Computed values

hexagonal NdGa2 (10-11) covered by tetragonal HfH2 (101) by r2SCAN+rVV10 -> interface separation energy 1.99 J m-2, shortest nearest-neighbor distance across the interface 2.34 Å, contact potential difference (CPD) -0.22 eV
cubic ZnSe2 (100)/tetragonal CdZnTe2 (001) [zincblende (100)] junction by r2SCAN+rVV10 with HSE06 band edges -> VBO (ZnSe2 relative to CdZnTe2) -0.24 eV, CBO (ZnSe2 relative to CdZnTe2) -0.12 eV
orthorhombic ZnSiN2 (010) covered by cubic ZrN (100) by r2SCAN+rVV10 (remark: this method failed a lab check: work of separation) -> interface separation energy 1.74 J m-2
ZnTe (001) contacted by ScIn3 by r2SCAN with HSE06 band edges (remark: this method failed its lab check) -> φBn 0.66 eV, φBp 1.30 eV
tetragonal Ga2AsP (100) [zincblende (110)] covered by monoclinic Bi2In4S9 (001) by r2SCAN+rVV10 -> interface separation energy 1.04 J m-2, shortest nearest-neighbor distance across the interface 2.30 Å, interface dipole 0.05 eV
nitrogen occupying Ge or Si lattice sites at the interface of Si0.5Ge0.5 on (001)-oriented silicon, 1.69×10¹⁴ cm⁻² by r2SCAN (remark: another sort of site lies lower; the alloy is an ordered stand-in) -> relative energy of an interstitial in bulk silicon (main interface site as zero) -0.08 eV, energy change on moving the impurity from the main interface site to a substitutional site in the silicon interior 0.14 eV, relative energy ΔE (Si site, Si atomic layer 6, main interface site = 0) 0.18 eV, ΔE (substituting for Si in Si atomic layer 3, relative to the main interface site) 0.06 eV, energy difference ΔE for Si-site substitution in the first Si atomic layer, measured from the main interface site 0.04 eV, E(Si site, 1st atomic layer of Si0.5Ge0.5) − E(main interface site) 0.00 eV
junction between GaAs and Ge1−xSnx (x = 0.0625) on a (110) Ge substrate by HSE06 with spin–orbit coupling -> VBO (GaAs relative to Ge0.9375Sn0.0625) -0.727 eV, calculated band gap Eg of GaAs 1.306 eV, calculated band gap Eg of Ge0.9375Sn0.0625 0.482 eV
a-HfO2/crystalline Ag3Nb interface, with 4.5 interfacial O atoms per nm² by r2SCAN (remark: a learned potential made the glass) -> work function Φ of the detached electrode 5.160 eV, work of separation W_sep without relaxation 3.209 J m-2